monoclinic zirconium(IV) sulfide (P21/c) (+0.75% [001] uniaxial strain) was studied in PBEsol, where its mean electron mass equals 0.54 electron masses.
Within PBEsol, B6N5P (R3) (-3.6% biaxial strain in the (0001) plane, other dimensions held) is found to have a mean electron mass of 0.39 electron masses.
Within r2SCAN, orthorhombic ScInN2 (Pmn21) is found to have a mean electron mass of 0.35 electron masses.
rhombohedral InAlO3 (R3m) was studied in PBEsol, where its mean electron mass equals 0.26 electron masses.
trigonal Ge2SbScS5 (P3m1) was studied in rev-vdW-DF2 (remark: doubtful), where its mean electron mass equals 0.76 electron masses.
Within PBEsol, monoclinic Ga4Al4As7Sb (Pm) (-1% [001] uniaxial strain) is found to have a mean electron mass of 0.06 electron masses.
zinc-blende AlAs (F-43m) (+1% biaxial strain in the (001) plane) was studied in GLLB-SC (remark: doubtful: the result may have an error that comes from the set-up or the analysis), where its mean electron mass equals 0.35 electron masses. As measured, unstrained AlAs (zincblende, F-43m) has an electron mass of 0.35 m_e (X minimum).
Within AM05, monoclinic Al2ScInN4 (P2/m) (remark: doubtful) is found to have a mean electron mass of 0.54 electron masses.